LaMgTe₂ [No. 38] by r2SCAN+rVV10 -> elastic modulus c44 22.5 GPa, elastic modulus c55 26.3 GPa, elastic modulus c66 46.3 GPa
TiNb5Ru10B4 [P4/m] by r2SCAN -> elastic modulus c16 -3.2 GPa
MgCoP [No. 62] by r2SCAN -> elastic modulus c44 94.0 GPa, elastic modulus c55 82.3 GPa, elastic modulus c66 64.0 GPa
MgScSe₂ [No. 164] by r2SCAN -> elastic modulus c11 131 GPa, elastic modulus c12 42.8 GPa, elastic modulus c13 51.6 GPa, elastic modulus c33 129 GPa, elastic modulus c44 53.9 GPa, elastic modulus c14 11.4 GPa
Sr3Al2Ge4 [C2/m] by r2SCAN -> elastic modulus c46 -3.0 GPa
Ru₂AuGa₃ [No. 123] by r2SCAN -> elastic modulus c11 278 GPa, elastic modulus c12 144 GPa, elastic modulus c13 120 GPa, elastic modulus c33 290 GPa, elastic modulus c44 38.1 GPa, elastic modulus c66 63.4 GPa
C₈H₁₁NO₇ [No. 2] by r2SCAN+rVV10 -> elastic modulus c44 35.1 GPa, elastic modulus c55 4.8 GPa, elastic modulus c66 5.2 GPa, elastic modulus c14 -3.1 GPa, elastic modulus c15 -0.1 GPa, elastic modulus c16 1.5 GPa
Sc₆IrAg₅ [No. 71] by r2SCAN -> elastic modulus c11 149 GPa, elastic modulus c12 82.1 GPa, elastic modulus c13 65.9 GPa, elastic modulus c22 123 GPa, elastic modulus c23 84.2 GPa, elastic modulus c33 147 GPa
BaCaMg [Imma] by r2SCAN -> elastic modulus c44 9.7 GPa, elastic modulus c55 9.6 GPa, elastic modulus c66 6.7 GPa
ScTa2C2 [C2/c] by r2SCAN -> elastic modulus c11 335 GPa, elastic modulus c12 124 GPa, elastic modulus c13 154 GPa, elastic modulus c22 356 GPa, elastic modulus c23 99.9 GPa, elastic modulus c33 389 GPa
KCe(SO4)2·H2O [P21/c] by r2SCAN+U -> elastic modulus c44 15.8 GPa, elastic modulus c55 24.4 GPa, elastic modulus c66 19.3 GPa, elastic modulus c15 6.3 GPa, elastic modulus c25 10.2 GPa, elastic modulus c35 6.7 GPa
BaSr6 [P-1] by r2SCAN -> elastic modulus c44 9.1 GPa, elastic modulus c55 3.9 GPa, elastic modulus c66 5.4 GPa, elastic modulus c14 -0.4 GPa, elastic modulus c15 0.8 GPa, elastic modulus c16 -0.8 GPa